Calculated properties

According to HSE06-D3(BJ)//r²SCAN+rVV10 with a CCSD(T) cluster correction, the reaction SiH3CH3(g) → SiH3* + CH3* (dissociative adsorption) at the two atoms of the upper terrace's last dimer (bare Si and bare Si) on otherwise H-covered Si(001)-(2×1) with SB steps (rebonded) (4.73 nm² surface cell) (remark: r2SCAN+rVV10 missed its lab check on barriers; a bare dimer is flat rather than buckled in some state) has an activation barrier (from the adsorbed state) of 1.43 eV, a transition-state energy (relative to the separated reactants) of 1.20 eV, a reverse barrier of 3.43 eV and an overall barrier (largest rise from any state to a later one) of 1.43 eV.
At the r²SCAN+rVV10//rev-vdW-DF2 level, Al(CH3)2Cl on Al3Ti(110) with Al termination and an Cl precoverage of 10.0 per nm² (surface cell area 1.4 nm²) (remark: the same calculation in rev-vdW-DF2 missed its lab check on clean surfaces; the surface itself rearranges; the layer rearranges into a lower form than its reference; an adsorbed state may be short-lived; may include a further rebuilding of the surface) shows an adsorption energy (negative if bound) of 2.54 eV.